First-principles data

r2SCAN meta-GGA run on tetragonal TaPt12Al3 (space group P4/mmm, no. 123) finished: absorption cross section per unit volume of a small sphere in water from 400 to 700 nm = 8.7 μm²/μm³, absorption cross section per unit volume of a small sphere in water from 700 to 1350 nm = 2.6 μm²/μm³
r2SCAN meta-GGA run on tetragonal NbNi7As2 (space group I4/mmm, no. 139) finished: absorption cross section per unit volume of a small sphere in water from 400 to 700 nm = 13 μm²/μm³, absorption cross section per unit volume of a small sphere in water from 700 to 1350 nm = 3.4 μm²/μm³
r2SCAN meta-GGA run on monoclinic Sr2PtAg (space group P21/m, no. 11) finished: absorption cross section per unit volume of a small sphere in water from 400 to 700 nm = 24 μm²/μm³, absorption cross section per unit volume of a small sphere in water from 700 to 1350 nm = 9.6 μm²/μm³
r2SCAN meta-GGA run on tetragonal SrWMnP2 (space group I-4m2, no. 119) finished: absorption cross section per unit volume of a small sphere in water from 400 to 700 nm = 17 μm²/μm³, absorption cross section per unit volume of a small sphere in water from 700 to 1350 nm = 8.3 μm²/μm³
r2SCAN meta-GGA run on tetragonal NiPd4AlAs (space group P4/mmm, no. 123) finished: absorption cross section per unit volume of a small sphere in water from 400 to 700 nm = 17 μm²/μm³, absorption cross section per unit volume of a small sphere in water from 700 to 1350 nm = 2.6 μm²/μm³
r²SCAN+rVV10 run on orthorhombic La2SeS (space group Pmmn, no. 59) finished: absorption cross section per unit volume of a small sphere in water from 400 to 700 nm = 41 μm²/μm³, absorption cross section per unit volume of a small sphere in water from 700 to 1350 nm = 14 μm²/μm³
r2SCAN meta-GGA run on rhombohedral Ca3PdPt6B2 (space group R-3m, no. 166) finished: absorption cross section per unit volume of a small sphere in water from 400 to 700 nm = 20 μm²/μm³, absorption cross section per unit volume of a small sphere in water from 700 to 1350 nm = 3.8 μm²/μm³
r2SCAN meta-GGA run on tetragonal LaTcNiSi2 (space group I-4m2, no. 119) finished: absorption cross section per unit volume of a small sphere in water from 400 to 700 nm = 17 μm²/μm³, absorption cross section per unit volume of a small sphere in water from 700 to 1350 nm = 6.1 μm²/μm³
r2SCAN meta-GGA run on cubic Ru3Ge7 (space group Im-3m, no. 229) finished: absorption cross section per unit volume of a small sphere in water from 400 to 700 nm = 9.2 μm²/μm³, absorption cross section per unit volume of a small sphere in water from 700 to 1350 nm = 7.2 μm²/μm³
r²SCAN+rVV10 run on tetragonal CsIn2Bi2 (space group I4/mmm, no. 139) finished: absorption cross section per unit volume of a small sphere in water from 400 to 700 nm = 14 μm²/μm³, absorption cross section per unit volume of a small sphere in water from 700 to 1350 nm = 5.9 μm²/μm³
r2SCAN meta-GGA run on tetragonal Y2Cu4ZnSi3 (space group P-4m2, no. 115) finished: absorption cross section per unit volume of a small sphere in water from 400 to 700 nm = 19 μm²/μm³, absorption cross section per unit volume of a small sphere in water from 700 to 1350 nm = 7.2 μm²/μm³
r2SCAN meta-GGA run on orthorhombic Nb3Ag (space group Cmmm, no. 65) finished: absorption cross section per unit volume of a small sphere in water from 400 to 700 nm = 13 μm²/μm³, absorption cross section per unit volume of a small sphere in water from 700 to 1350 nm = 3.1 μm²/μm³